Computed values

low-density a-InGaZnO4 (ρ = 4.75 g/cm³), O atom (bonded to 1 In and 2 Ga; 2.28 Å from the defect) at an O vacancy holding one H (charge +1; as H on metal; the missing O was bonded to 2 In and 1 Ga; nearest metals Ga at 1.8 Å, In at 2.3 Å, In at 2.4 Å, Ga at 3.3 Å and Zn at 3.4 Å)
functional: LAK on r2SCAN geometries
remark: such values missed their lab check; a learned potential made the glass
nuclear quadrupole coupling constant C_Q of ¹⁷O: 6.04 MHz